r²SCAN on HSE06 geometries predicts that the (Y_Al + O_i) complex in alpha-alumina (charge +2, spin 1, about C1 symmetry, nucleus: O with 3 Al at 1.88 to 2.00 Å and 1 O at 2.16 Å, with the most spin) has a ¹⁷O quadrupolar coupling constant C_Q of -9.70 MHz and a site spin magnetisation (Voronoi-cell integration) of 0.608 electrons. r²SCAN on HSE06 geometries predicts that Os_Ti in tetragonal strontium titanate (charge 0, spin 1, about C1 symmetry, nucleus: O with 1 Os at 1.93 Å, 1 Ti at 2.04 Å and 2 Sr at 2.68 Å, 1.93 Å from the atom with the most spin) (remark: some of the distortion may be the host's own) has a ¹⁷O quadrupolar coupling constant C_Q of -3.21 MHz and a site spin magnetisation (Voronoi-cell integration) of 0.183 electrons. r²SCAN on HSE06 geometries predicts that Pt on Hf's site in HfZrO4 (space group Pc) (polar orthorhombic phase, Hf and Zr in alternate (001) planes, charge -3, spin 1/2, about C1 symmetry, nucleus: O with 1 Pt at 2.00 Å, 2 Zr at 2.04 to 2.44 Å and 1 Hf at 2.20 Å, 2.0 Å from the atom with the most spin, mean of 2 alike) (remark: this charge is never the stable one) has a ¹⁷O quadrupolar coupling constant C_Q of -4.46 MHz and a site spin magnetisation (Voronoi-cell integration) of 0.018 electrons. r²SCAN on HSE06 geometries predicts that the (Ca_Ga + In_Ga) complex in beta-gallium oxide (charge 0, spin 1/2, on the Ga site with 6 O at a mean 2.00 Å and the Ga site with 6 O at a mean 2.00 Å, about C1 symmetry, nucleus: O with 2 Ga at 1.90 to 2.06 Å and 1 Ca at 2.32 Å, with the most spin) has a ¹⁷O quadrupolar coupling constant C_Q of -11.3 MHz and a site spin magnetisation (Voronoi-cell integration) of 0.712 electrons. r²SCAN on HSE06 geometries predicts that Ru_Zr in monoclinic zirconia (charge +1, spin 3/2, about C1 symmetry, nucleus: O with 1 Ru at 1.93 Å and 2 Zr at 2.12 Å, 1.93 Å from the atom with the most spin) has a ¹⁷O quadrupolar coupling constant C_Q of -4.43 MHz and a site spin magnetisation (Voronoi-cell integration) of 0.102 electrons. DD-PBE0 on HSE06 geometries predicts that the (Ca_Hf + W_Hf) complex in monoclinic hafnium oxide (space group No. 14) (charge -1, spin 1/2, about C1 symmetry, nucleus: O with 1 W at 1.90 Å, 1 Hf at 2.07 Å and 1 Ca at 2.38 Å, 1.9 Å from the atom with the most spin) (remark: the sign means little, as η is near 1) has a ¹⁷O quadrupolar coupling constant C_Q of -3.07 MHz. r²SCAN on HSE06 geometries gives N on O's site next to Ti on In's site in bixbyite In2O3 (space group Ia-3) (charge +3, spin 1/2, on the In site with 6 O at a mean 2.19 Å, about C1 symmetry, nucleus: O with 4 In at 2.11 to 2.27 Å, 3.41 Å from the atom with the most spin) a ¹⁷O quadrupolar coupling constant C_Q of 1.87 MHz and a site spin magnetisation (Voronoi-cell integration) of 0.016 electrons. r²SCAN on HSE06 geometries predicts that Ru_Ti in rutile titanium dioxide (charge +3, spin 1/2, about Cs symmetry, nucleus: O with 3 Ti at 1.84 to 2.01 Å, 4.6 Å from the atom with the most spin, mean of 4 alike) has a ¹⁷O quadrupolar coupling constant C_Q of 1.46 MHz and a site spin magnetisation (Voronoi-cell integration) of 0.003 electrons. r²SCAN on HSE06 geometries predicts that As on Ge's site next to As on Ge's site in rutile GeO2 (space group P42/mnm) (charge +1, spin 1/2, about C2v symmetry, nucleus: O with 1 As at 1.88 Å and 2 Ge at 1.88 to 1.93 Å, 1.88 Å from the atom with the most spin, mean of 2 alike) (remark: this charge is never the stable one) has a ¹⁷O quadrupolar coupling constant C_Q of 8.37 MHz and a site spin magnetisation (Voronoi-cell integration) of 0.077 electrons. HSE06 hybrid DFT predicts that the (V_O + H_i) complex in zirconium silicate (space group No. 141) (charge 0, spin 1/2, about Cs symmetry, nucleus: O with 1 Si at 1.62 Å and 2 Zr at 2.12 to 2.25 Å, 4.42 Å from the atom with the most spin, mean of 2 alike) (remark: this charge is never the stable one; the sign means little, as η is near 1) has a ¹⁷O quadrupolar coupling constant C_Q of 2.50 MHz and a quadrupole asymmetry parameter of 0.93. r²SCAN on HSE06 geometries gives the (Ge_Y + Ge_Y) complex in cubic yttrium oxide (charge -1, spin 1/2, on the Y site with 6 O at a mean 2.28 Å and the Y site with 6 O at a mean 2.28 Å, about C1 symmetry, nucleus: O with 1 Ge at 1.78 Å and 2 Y at 2.22 to 2.50 Å, 1.78 Å from the atom with the most spin) (remark: this charge is never the stable one) a ¹⁷O quadrupolar coupling constant C_Q of -4.95 MHz and a site spin magnetisation (Voronoi-cell integration) of 0.103 electrons.